Compound, Theory, Remark, "ΔG of adsorption at 200 °C and a pressure of 10 Pa, harmonic adsorbate model [eV]", "ΔG of adsorption at 300 °C and a pressure of 10 Pa, harmonic adsorbate model [eV]", "ΔG of adsorption at 400 °C and a pressure of 10 Pa, harmonic adsorbate model [eV]"
CO2 adsorbed on Al/Cu-terminated η2-CuAl(001) (axes b < c < a), rev-vdW-DF2, this method missed its lab check on binding energies, -0.36, -0.10, 0.15
CH2CHCCH* on Al-terminated NiAl(100), r2SCAN+rVV10//rev-vdW-DF2, the same calculation in rev-vdW-DF2 missed its lab check on binding energies, -2.62, -2.32, -2.01